Calculations on SrPbO$_{2}$ [No. 15] with r2SCAN yield a G of 33 GPa and a Young's modulus of elasticity of 84 GPa.
With r2SCAN, we obtain for CuPdSe$_{2}$ [No. 12] a ΔH$_{f}$ of -0.20 eV atom⁻¹.
Calculations on Ag$_{2}$CuPS$_{4}$ [No. 31] with derived from a search for surface states (r2SCAN) (remark: may differ on a face or cut of like energy) yield a fraction of the bulk semilocal band gap retained at the surface of 100 %.
Calculations on Lu$_{2}$CSe [No. 194] with r2SCAN yield an incompressibility of 112 GPa.
Calculations on Ni$_{4}$Cu$_{5}$ [No. 164] with r2SCAN+rVV10 yield a volumetric mass density of 9.38 g/cm3, a formation energy with respect to competing phases of 14 meV/atom, an atomization energy per atom of 4.46 eV atom⁻¹ and a DOS at the Fermi level of 0.67 per eV per atom.
With the study of adsorption in HSE06+D4 (starting from r2SCAN's structures), we obtain for zircon-type TbVO$_{4}$(1 0 0) surface an E$_{ads}$ of H$_{2}$O (HSE06+D4) of -0.89 eV, an E$_{ads}$ of NH$_{3}$ (HSE06+D4) of -1.05 eV and an adsorption energy of H$_{2}$O relative to that of NH$_{3}$ at the HSE06-D4 level of 0.15 eV.
Calculations on Ba$_{15}$YZr$_{4}$Ti$_{12}$O$_{48}$ [No. 8] with r2SCAN (remark: the magnetic order is undecided) yield a net magnetization of 0.01 μB/atom.
With r2SCAN, we obtain for Nb$_{6}$RuZn(3 1 2) surface [No. 200] a surface energy σ of 2.60 J m-2.